Computed values

formula	symmetry	method	remark	mean electron mass [electron masses]
CsRbTl2Hg2S4	P2	r²SCAN+rVV10	doubtful: it relaxed to a cell whose proportions differ from the given one's by over 8%	0.39